Calculations on the aqueous conversion of [Pb(C4H4O6)(H2O)] (distorted seesaw, singlet, ligand bound by 1 alcohol OH and 2 carboxyl O, protonated at alcohol O and coordinated alcohol O) to [Pb(C4H4O6)(H2O)3] (square pyramidal, singlet, ligand bound by 2 carboxyl O, protonated at alcohol O ×2) (balanced by liquid water; ligand, in any protonation state: L-tartrate) with LC-ωPBE-D3(BJ)/SMD//B3LYP-D4 with no outer waters (remark: not checked against measurements) yield a ΔG⦵ at 25 °C of 25.3 kJ mol⁻¹.